First-principles data

| Crystal | System | Functional | Remark | Result |
|---|---|---|---|---|
| amorphous SiO2 with 4.1 OH per nm² | reaction O-H* + Ru(tmm)(CO)3 → O-Ru(CO)3(tmm·H)* (Ru(tmm)(CO)3 = tricarbonyl(trimethylenemethane)ruthenium) at a full inhibitor layer of 1,2,4-triazole (bound by triazole + OH* → C2H2N3* + H2O; 3.4 per nm²), 1.45 nm² cell, gas at 10 Pa | transition-state theory on ωB97M-V//r2SCAN+rVV10 | not checked against measurements; an unconfirmed saddle; one patch of a glass that a learned potential made; the slab has a lower form; with estimated vibrations | log10 of the rate constant from the adsorbed state in s⁻¹ at 250 °C -7.9 |
| clean (110) facet of W | reaction SiMe2(nBu)(NMe2) → SiMe2(nBu)* + NMe2* (SiMe2(nBu)(NMe2) = butyl(dimethylamino)dimethylsilane), 1.13 nm² slab cell, gas phase at 10 Pa | transition-state theory on optB88-vdW//r2SCAN+rVV10 | r2SCAN+rVV10 missed its lab check on sticking probabilities; a lower path may exist; crowded by its periodic images; with estimated vibrations | log10 of the rate constant from the adsorbed state in s⁻¹ at 250 °C 4.9 |
| amorphous Si3N4 with 4.3 NH2 and 4.3 NH per nm² | reaction [CH3O3S]* + MoO2Cl2 → Cl* + [CH3O3S]MoO2Cl at a full inhibitor layer of methanesulfonic acid (bound by MeSO3H + NH2* → CH3SO3* + NH3; 3.4 per nm²), 1.16 nm² cell, gas at 10 Pa | transition-state theory on HSE06-D3(BJ)//r2SCAN+rVV10 | not checked against measurements; from a constrained structure, not a true saddle; its edge-sharing tetrahedra may be unusually reactive; one patch of a glass that a learned potential made; the slab has a lower form; with estimated vibrations | log10 of the rate constant from the adsorbed state in s⁻¹ at 400 °C -5.6 |
| clean (100) surface of TiN | reaction [C6H5S]* + Ru(tmm)(CO)3 → [C6H5S]Ru(tmm)(CO)2* + CO (Ru(tmm)(CO)3 = tricarbonyl(trimethylenemethane)ruthenium) at a full inhibitor layer of benzenethiol (bound by PhSH → C6H5S* + ½ H2; 2.8 per nm²), less one molecule per cell,, 1.78 nm² slab cell, gas phase at 10 Pa | transition-state theory on optB88-vdW//r2SCAN+rVV10 | not checked against measurements; an unconfirmed saddle; its electronic state is in doubt; with estimated vibrations | log10 of the rate constant from the adsorbed state in s⁻¹ at 250 °C -2.5 |
| clean (0001) facet of Ru | reaction MoO2Cl2 → MoO2Cl2* (between the inhibitors) at a full inhibitor layer of (dimethylamino)trimethylsilane (bound by SiMe3(NMe2) → SiC5H14N* + ½ H2; 1.9 per nm²), 1.57 nm² slab cell, gas phase at 10 Pa | transition-state theory on optB88-vdW//r2SCAN+rVV10 | not checked against measurements; a lower path may exist; from a constrained structure, not a true saddle; the inhibitors move aside, over an unknown barrier; the top may be a constrained point on the way into the layer; with estimated vibrations | log10 of the rate constant from the adsorbed state in s⁻¹ at 400 °C 10.4 |
| amorphous Al2O3 with 7.2 OH per nm² | reaction O-H* + HfCl4 → O-HfCl3* + HCl at a full inhibitor layer of butylphosphonic acid (bound by BuPO3H2 + OH* → PC4H10O3* + H2O; 5.4 per nm²), less one molecule per cell,, 1.11 nm² cell, gas at 10 Pa | transition-state theory on ωB97M-V//r2SCAN+rVV10 | not checked against measurements; from a constrained structure, not a true saddle; one patch of a glass that a learned potential made; the products lie above the transition state; the reference layer relaxed to a lower form; the slab has a lower form; the top may be a constrained point on the way into the layer; with estimated vibrations | log10 of the rate constant from the adsorbed state in s⁻¹ at 250 °C 5.5 |
| bare Cu(111) | reaction Ru(EtCp)2 → Ru(EtCp)* + EtCp* (Ru(EtCp)2 = bis(ethylcyclopentadienyl)ruthenium) at a full inhibitor layer of trichloro(propyl)silane (bound by Si(nPr)Cl3 → SiC3H7Cl2* + Cl*; 2.0 per nm²), less one molecule per cell,, 1.48 nm² cell, gas at 10 Pa | transition-state theory on optB88-vdW//r2SCAN+rVV10 | not checked against measurements; an unconfirmed saddle; the inhibitors move aside, over an unknown barrier; with estimated vibrations | log10 of the rate constant from the adsorbed state in s⁻¹ at 250 °C 3.0 |
| amorphous HfO$_{2}$ film surface with an areal OH density of 6.7/nm² | reaction MoCl5 → MoCl4* + Cl* at a full inhibitor layer of (dimethylamino)trimethylsilane (bound by SiMe3(NMe2) + H* → SiC3H9* + C2H7N; 2.5 per nm²), 1.19 nm² slab cell, gas phase at 10 Pa | transition-state theory on HSE06-D3(BJ)//r2SCAN+rVV10 | not checked against measurements; one patch of a glass that a learned potential made; with estimated vibrations | log10 of the rate constant from the adsorbed state in s⁻¹ at 400 °C 3.2 |
| amorphous InGaZnO$_{4}$ film surface with an areal OH density of 6.9/nm² | reaction MoO2Cl2 → MoO2Cl* + Cl* at a full inhibitor layer of butanethiol (bound by BuSH + OH* → C4H9S* + H2O; 5.2 per nm²), 1.16 nm² slab cell, gas phase at 10 Pa | transition-state theory on optB88-vdW//r2SCAN+rVV10 | not checked against measurements; an unconfirmed saddle; one patch of a glass that a learned potential made; the slab has a lower form; with estimated vibrations | log10 of the rate constant from the adsorbed state in s⁻¹ at 400 °C 6.6 |
| Cu$_{2}$O(100) model of the Cu native oxide, with 5.6 bridging OH sites per nm² | reaction O-H* + MoCl5 → O-MoCl4* + HCl at a full inhibitor layer of aniline (bound by aniline + OH* → C6H6N* + H2O; 4.2 per nm²), 1.43 nm² slab cell, gas phase at 10 Pa | transition-state theory on rev-vdW-DF2//r2SCAN+rVV10 | not checked against measurements; the adsorbed precursor is ionized, so this holds only at about one per cell; with estimated vibrations | log10 of the rate constant from the adsorbed state in s⁻¹ at 400 °C -3.9 |
| clean (110) facet of Mo | reaction MoO2(acac)2 → C10H13MoO6* + H* (by C-H scission; MoO2(acac)2 = bis(acetylacetonato)dioxomolybdenum) at a full inhibitor layer of aniline (bound by aniline → C6H6N* + ½ H2; 2.6 per nm²), 1.54 nm² slab cell, gas phase at 10 Pa | transition-state theory on rev-vdW-DF2//r2SCAN+rVV10 | not checked against measurements; with estimated vibrations | log10 of the rate constant from the adsorbed state in s⁻¹ at 250 °C -3.2 |
| amorphous TiO$_{2}$ film surface with an areal OH density of 4.1/nm² | reaction O-[C3H9Si]* + Hf(NMe2)4 → O-Hf(NMe2)3* + [C3H9Si]NMe2 (Hf(NMe2)4 = tetrakis(dimethylamido)hafnium) at a full inhibitor layer of (dimethylamino)trimethylsilane (bound by SiMe3(NMe2) + H* → SiC3H9* + C2H7N; 3.4 per nm²), less one molecule per cell,, 1.46 nm² slab cell, gas phase at 10 Pa | transition-state theory on rev-vdW-DF2//r2SCAN+rVV10 | not checked against measurements; an unconfirmed saddle; one patch of a glass that a learned potential made; with estimated vibrations | log10 of the rate constant from the adsorbed state in s⁻¹ at 250 °C -10.8 |